Simulation summary

| crystal | symmetry | functional | cohesive energy per atom with spin-orbit coupling (SOC) [eV atom⁻¹] |
|---|---|---|---|
| orthorhombic La2HfO5 | No. 62 | r2SCAN meta-GGA | 7.26 |